- 3C-SiC (F-43m), Sc on Si's site, charge -1: r2SCAN + T-matrix (remark: not checked against measurements; the defect's scattering is probably a little low; a charged defect's resonance can depend on the cell's size) ν_res, lowest resonant scattering frequency of phonons, sharp or broad, from phase shifts 6.4 THz